Task: estimate the r2SCAN molecular dynamics result for one impact of a neutral 75 eV Ar atom on dimerized Si(100) (2×1) with a single Br chemisorbed on every dimer atom (normal incidence (polar angle 0°), impact parameter 0.1 Å to the highest atom (Br), 0.10 Å to Br 2.1 Å above the top and 0.70 Å to Si at the top, slab temperature 0 K, depths below the host's topmost atom, negative above) (remark: one trajectory, not a mean).
Answer: distance from the projectile to its nearest atom (at 25 fs) 2.46 Å, distance from the projectile to its nearest atom (at 33.2 fs) 3.83 Å and distance from the projectile to its nearest atom (at 42.1 fs) 4.12 Å

Task: estimate the harmonic transition-state theory on RPBE//rev-vdW-DF2 result for the bond-breaking step CH3CH2I* → CH2CH2I* + H* on iodine-precovered ruthenium (0001), 4.9 I nm⁻² (1.02 nm² of surface per periodic cell) (remark: an adsorbed state may be short-lived).
Answer: log10 of the backward rate constant in s⁻¹ (300 °C, per site at unit coverages) 8.5

Q: What does PBEsol ΔSCF on r2SCAN+rVV10 geometries give for a surface N atom (bonded to 2 Si, and to C of the adsorbate; level with the adsorbate-free surface's top heavy atom; one of 2 alike) beside intact adsorbed CO on adsorbate-free β-Si3N4(10-10) (θ = 0.76 nm⁻²) (remark: its lab check passed, but had no case like this; a bond of the surface opens)?
A: The core-level N 1s binding energy (from the vacuum level of the adsorbate-free surface, calibrated to one measured line) is 403.86 eV and the core-level N 1s binding-energy shift (relative to the substrate's own line) is 0.20 eV.

Q: What does r2SCAN+rVV10 give for ZrSSe on PtSe2 with the Se plane at the interface (Se-Zr-S upward), AbC BcA stacking (stacking notation starts at the bottom, capitals mark anions, common in-plane lattice imposed on the layers) (remark: not checked against measurements)?
A: The calculated band gap is 0.72 eV.

Task: estimate the r²SCAN result for Ga on Al's site next to Si on Al's site in α-Al2O3 in R-3c (charge +1).
Answer: Bader charge of Al (mean over 2 atoms 4.0 Å from the defect's centre) 2.52 e

Task: estimate the TASK on r2SCAN geometries result for a 3C-SiC crystal (F-43m) with 3.0×10²¹ zinc atoms per cubic centimeter incorporated on 6.25% of its carbon sites (periodic neutral impurities, r2SCAN lattice of the undoped host, spin-orbit coupling neglected) (remark: not checked against measurements; the valence band edge is ill-defined).
Answer: calculated mean energy of the minority-spin Zn p level in the gap (above the valence band edge) 1.84 eV, calculated bottom of the minority-spin Zn p level in the gap (above the valence band edge) 1.51 eV, calculated top of the minority-spin Zn p level in the gap (above the valence band edge) 2.31 eV, filling of the minority-spin Zn p level in the gap 51 % and share on Zn of the minority-spin Zn p level in the gap 30 %

Q: What does HISS give for H interstitial close to the Si(001)/Si2N2O interface (within amorphous Si2N2O, 0.8 Å off interface 1, attached to 1 Si in charge state q = +1, to 1 Si in charge state q = -1) (remark: one site in one model; includes a wider rearrangement of the stack; the same calculation in HSE06 missed its lab check)?
A: The transition level above valence band of Si (+1/0) is 0.83 eV and the transition level above valence band of Si (0/-1) is 1.11 eV.

Q: What does rev-vdW-DF2 give for the band of the bend of OH bonded to Hf and Si (the higher in wavenumber of 2 such; one mode per cell) at the reacting site after the step O-H* + Hf(NMe2)4 → O-Hf(NMe2)3* + HNMe2 on 4H-SiC(0001), with one OH on each top Si atom (1.0 nm² cell) (remark: an idealized termination; the product may have lower forms)?
A: The harmonic wavenumber is 1147 cm-1.